Simulation summary

Hf3Te2 in #139; r²SCAN+rVV10; density of states within about 0.4 eV of the Fermi level 0.478 states/eV per atom
C15 Cr2Nb, Ga at the Nb position (GaNb), 1 out of 8; DFT-r2SCAN; density of states within about 0.4 eV of the Fermi level 0.798 states/eV per atom